PBEsol gives a neutral vacancy on the tungsten sublattice (site 2 of 2) in W2MoCrN4 (space group Cm) (24 atoms/cell) (remark: doubtful) a total magnetization of the cell of 2.406 Bohr magnetons. revPBE predicts that a neutral vacancy on the vanadium sublattice in TiVO4 (space group P1) (36 atoms/cell) has a total magnetization of the cell of 0.993 Bohr magnetons and a largest on-site spin moment of 0.388 Bohr magnetons. LDA gives a neutral Br interstitial in CrBr3 (space group R-3) (32-atom cell) a total magnetization of the cell of 23 Bohr magnetons and a largest on-site spin moment of 3.173 Bohr magnetons. vdW-DF-C09 gives a neutral vacancy on the aluminum sublattice in cubic aluminium fluoride (32 atoms/cell) a total magnetization of the cell of 3 Bohr magnetons and a largest on-site spin moment of 0.439 Bohr magnetons. PBEsol gives a neutral Co-on-Ti antisite in TiCoSb (space group R3m) (under -2% of biaxial strain in the (111) plane (on the ordered crystal's own axes), 24-atom cell) (remark: doubtful: the moment doesn't fit the electron count, so bands are partly filled on this k-mesh) a total magnetization of the cell of 4.58 Bohr magnetons and a largest on-site spin moment of 2.096 Bohr magnetons. PBEsol predicts that a substitutional indium impurity at the silicon site in willemite-II silicon nitride (sublattice concentration 1/12) (remark: doubtful) has a total magnetization of the cell of 0.000 Bohr magnetons and a largest on-site spin moment of 0.000 Bohr magnetons. PBEsol gives a substitutional oxygen impurity at the nitrogen site (site 2 of 5) in ordered Ga0.2Al0.8N (space group R3m) (x_O = 20%) (remark: doubtful) a total magnetization of the cell of 0.067 Bohr magnetons and a largest on-site spin moment of 0.004 Bohr magnetons. PBE+D3(BJ) gives a neutral vacancy on the hafnium sublattice (site 2 of 2) in Hf2N2ClBr (space group R3m) (24 atoms/cell) (remark: doubtful) a total magnetization of the cell of 1.999 Bohr magnetons. mBJ gives a neutral vacancy on the nitrogen sublattice (site 1 of 8) in ordered Si0.5Ge2.5N4 (space group Pm) (28 atoms/cell) a total magnetization of the cell of 1 Bohr magnetons and a largest on-site spin moment of 0.201 Bohr magnetons. HSE06+D3(BJ)-ATM predicts that a neutral vacancy on the nitrogen sublattice in 2H-aluminum nitride (biaxial ε∥ = +1% on (0001), 36 atoms/cell) (remark: doubtful) has a total magnetization of the cell of 0.250 Bohr magnetons and a largest on-site spin moment of 0.006 Bohr magnetons. r²SCAN predicts that a neutral Li interstitial in WMoSe4 (space group P-6m2) (24-atom cell) (remark: doubtful) has a total magnetization of the cell of 0.324 Bohr magnetons and a largest on-site spin moment of 0.122 Bohr magnetons. PBEsol gives a neutral silicon vacancy in c-silicon (32 atoms/cell) (remark: doubtful: the moment doesn't fit the electron count, so bands are partly filled on this k-mesh) a total magnetization of the cell of 0.664 Bohr magnetons and a largest on-site spin moment of 0.038 Bohr magnetons. HSE03 gives a substitutional chlorine impurity at the tellurium site (site 4 of 4) in ordered In0.25Ga0.75Te (space group P3m1) (biaxial ε∥ = +2% on (0001), 6.25% Cl) (remark: doubtful) a total magnetization of the cell of 0.031 Bohr magnetons and a largest on-site spin moment of 0.003 Bohr magnetons. r2SCAN+rVV10 predicts that a substitutional magnesium impurity at the chromium site in NaCrSe2 (space group R-3m) (x_Mg = 14.3%) (remark: doubtful: the moment doesn't fit the electron count, so bands are partly filled on this k-mesh) has a total magnetization of the cell of 17.25 Bohr magnetons and a largest on-site spin moment of 2.934 Bohr magnetons. r²SCAN gives a neutral vacancy on the silicon sublattice in ordered Si0.5Ge0.5O2 (space group Pnc2) (24 atoms/cell) a total magnetization of the cell of 4 Bohr magnetons and a largest on-site spin moment of 0.613 Bohr magnetons. PBEsol gives a substitutional oxygen impurity at the nitrogen site (site 2 of 3) in B6N5P (space group R3) (sublattice concentration 1/20) a total magnetization of the cell of 0.999 Bohr magnetons and a largest on-site spin moment of 0.366 Bohr magnetons. rSCAN gives a neutral vacancy on the silicon sublattice (site 5 of 5) in SnSi5C6 (space group P3m1) (36 atoms/cell) (remark: doubtful: the moment doesn't fit the electron count, so bands are partly filled on this k-mesh) a total magnetization of the cell of 3.747 Bohr magnetons and a largest on-site spin moment of 0.449 Bohr magnetons. PBEsol gives a neutral vacancy on the aluminum sublattice (site 4 of 4) in ordered AlP0.75Sb0.25 (space group R3m) (32 atoms/cell) a total magnetization of the cell of 1.078 Bohr magnetons and a largest on-site spin moment of 0.217 Bohr magnetons. LAK predicts that a neutral vacancy on the tin sublattice (site 2 of 2) in ordered Sn0.75Ge0.25O2 (space group Immm) (24 atoms/cell) has a total magnetization of the cell of 4 Bohr magnetons and a largest on-site spin moment of 0.722 Bohr magnetons. r²SCAN gives Ge substituting for Sb in PbSb2O3S3 (space group Cm) (1 in 6) a total magnetization of the cell of 1 Bohr magnetons and a largest on-site spin moment of 0.361 Bohr magnetons. PW91 gives a neutral Ge vacancy (site 3 of 3) in SiGe3N4O2 (space group P1) (30-atom cell) (remark: doubtful) a total magnetization of the cell of 4 Bohr magnetons. PBEsol predicts that neutral niobium on the germanium site (site 2 of 2) in ScGe2NbO8 (space group I-4) (24 atoms/cell) (remark: doubtful) has a total magnetization of the cell of 1 Bohr magnetons and a largest on-site spin moment of 0.230 Bohr magnetons. rev-vdW-DF2 gives a neutral vacancy on the nitrogen sublattice in boron nitride (space group Fmm2) (24 atoms/cell) (remark: doubtful: the moment doesn't fit the electron count, so bands are partly filled on this k-mesh) a total magnetization of the cell of 0.716 Bohr magnetons and a largest on-site spin moment of 0.069 Bohr magnetons. PBE+D3(BJ) predicts that a substitutional germanium impurity at the gallium site in 2H β-gallium selenide (biaxial ε∥ = -0.8% on (0001), doping level 1/16) (remark: doubtful: the moment doesn't fit the electron count, so bands are partly filled on this k-mesh) has a total magnetization of the cell of 0.556 Bohr magnetons and a largest on-site spin moment of 0.066 Bohr magnetons. LDA predicts that a neutral Si vacancy in ZrSiC2 (space group R3m) (28-atom cell) (remark: doubtful) has a total magnetization of the cell of 0.200 Bohr magnetons and a largest on-site spin moment of 0.031 Bohr magnetons. PBE predicts that a substitutional manganese impurity at the scandium site (site 3 of 3) in ordered Sc0.875Al0.125N (space group Cmmm) (sublattice concentration 1/14) (remark: doubtful: the moment doesn't fit the electron count, so bands are partly filled on this k-mesh) has a total magnetization of the cell of 3.111 Bohr magnetons and a largest on-site spin moment of 3.214 Bohr magnetons. rev-vdW-DF2 predicts that a substitutional arsenic impurity at the sulfur site (next to 3 Zr) in ordered Hf0.5Zr0.5S2 (space group P-3m1) (sublattice concentration 1/16) (remark: doubtful) has a total magnetization of the cell of 0.314 Bohr magnetons and a largest on-site spin moment of 0.078 Bohr magnetons. PBE gives neutral cadmium on the tellurium site in CdZnSeTe (space group R3m) (28 atoms/cell) (remark: doubtful: the moment doesn't fit the electron count, so bands are partly filled on this k-mesh) a total magnetization of the cell of 1.778 Bohr magnetons and a largest on-site spin moment of 0.138 Bohr magnetons. PBE gives a substitutional antimony impurity at the tellurium site (site 1 of 3) in ordered CdSe0.4Te0.6 (space group Cm) (sublattice concentration 1/9) (remark: doubtful: the moment doesn't fit the electron count, so bands are partly filled on this k-mesh) a total magnetization of the cell of 0.556 Bohr magnetons and a largest on-site spin moment of 0.086 Bohr magnetons. LDA gives a neutral vacancy on the gallium sublattice (site 1 of 5) in Ga5AlP6 (space group P3m1) (48 atoms/cell) (remark: doubtful) a total magnetization of the cell of 0.933 Bohr magnetons. HSE06 gives a substitutional indium impurity at the silicon site in Mg2HfSiAs4 (space group I-4) (sublattice concentration 1/4) (remark: doubtful) a total magnetization of the cell of 1 Bohr magnetons. PBE predicts that Ta substituting for Hf in a sheet of Hf2ZrSe6 (25% Ta) (remark: doubtful) has a total magnetization of the cell of 0.329 Bohr magnetons and a largest on-site spin moment of 0.175 Bohr magnetons.